First-principles data

crystal, symmetry, system, theory, remark, enthalpy of formation [eV/atom], lab value
Sc5Al3N8, P-6m2, P-6m2 order with 75% unlike pairs, PET-MAD-S 1.6 (machine-learned potential), -, -1.77, -
WMoO6, P4/mmm, -, DFT-r2SCAN, doubtful: it includes the strain energy of another functional's geometry, -2.12, -
Cd1 O3 Ta1, "Pm-3m, No. 221", -, SCAN, -, -2.19, -
ordered In0.5Ga0.5As, "P3m1, No. 156", -, DFT-PBEsol, doubtful: it includes the strain energy of another functional's geometry, -0.21, -
Fe9 Gd1 Ge2, "I41/amd, No. 141", -, PBE+U, -, -0.11, -
Ba1 O1, "P4/nmm, No. 129", -, DFT-PBE, -, -2.45, "Ba1 O1 (cubic, Fm-3m): formation enthalpy -558.1 kJ/mol (293 K)"
Bi2 Ge1 Se1 Te3, "R3m, No. 160", -, rev-vdW-DF2, -, -0.23, -
In4Ga2PAs5, C2, -, DFT-PBEsol, -, -0.22, -
Ba1 O6 Ti3, "P4/mmm, No. 123", -, PW91, doubtful: it includes the strain energy of another functional's geometry, -2.93, -
In3 Lu1 Mg1 Zn3, "P-4m2, No. 115", -, DFT-PBE, doubtful: it includes the strain energy of another functional's geometry, -0.11, -
HfMo2N3, P-6m2, -, SCAN, doubtful: it includes the strain energy of another functional's geometry, -0.79, -
Si2 Sn1, "I4/mmm, No. 139", -, DFT-PBEsol, -, 0.30, -
Al4 Co6 Hf1 Ta1, "Pmm2, No. 25", -, DFT-PBE, -, -0.47, -
ordered Sc0.5In0.25Ga0.25N, "P3m1, No. 156", P3m1 order with 10% unlike pairs, DFT-PBE, -, -0.88, -
CdPbSbCl, P3m1, -, DFT (LDA), doubtful: it includes the strain energy of another functional's geometry, -0.09, -
TaNbNi6, P4/mmm, -, PET-OMat-S (machine-learned potential), -, -0.17, -
Cl1 F1 O1 Pb2, "Cmme, No. 67", -, MS2, doubtful: it includes the strain energy of another functional's geometry, -1.51, -
B1 Bi2 In1, "R3m, No. 160", -, DFT-PBE, -, 0.54, -
Lu1 Mg1 Os1 Y1, "F-43m, No. 216", -, PET-MAD-S 1.6 (machine-learned potential), -, -0.22, -
Al2 Cu1 Ir1, "P4/mmm, No. 123", -, RPBE, doubtful: it includes the strain energy of another functional's geometry, -0.55, -
ordered Sn0.75Ge0.25O2, "P3m1, No. 156", -, MACE-MPA-0 (machine-learned potential), -, -1.42, -
ordered In0.5Ga0.5As0.5Sb0.5, "I-4m2, No. 119", -, PBE+D3, doubtful: it includes the strain energy of another functional's geometry, -0.18, -
ordered K0.6Na0.4Br, "I4/mmm, No. 139", -, DFT-r2SCAN, -, -1.97, -
Ba1 In2, "P4/nmm, No. 129", -, RPBE, -, -0.50, -
VTi3Si2Ge2, Pmmm, -, DFT-PBEsol, -, -0.47, -
Cr1 O6 Sr2 Ti1, "Fm-3m, No. 225", -, DFT-r2SCAN, -, -3.09, -
O2 S1 Sc2, "I4/mmm, No. 139", -, RPBE, -, -2.71, "O2 S1 Sc2 (hexagonal, P63/mmc): formation enthalpy -1828 kJ/mol (298 K)"
N1 Ni3 Zn1, "Pm-3m, No. 221", -, MACE-MPA-0 (machine-learned potential), -, -0.17, -
ordered Ta0.5Nb0.5Ga3, "P4/mmm, No. 123", -, DFT (LDA), doubtful: it includes the strain energy of another functional's geometry, -0.29, -
Zr3TiSe8, Amm2, -, SevenNet-l3i5 (machine-learned potential), doubtful: it relaxed to a cell whose proportions differ from the given one's by over 8%, -1.15, -
Co4 Mo1 Zr1, "F-43m, No. 216", -, DFT-PBEsol, -, -0.13, -
Cs4Mn3NiF12, R-3m, -, PBE+U, -, -2.92, -